Computed values

Q: What does HSE06+D3(BJ) give for Sn2NbZrSe8 in #6 (on the lattice of ZrNbSn2S8)?
A: The calculated band gap is 0.00 eV.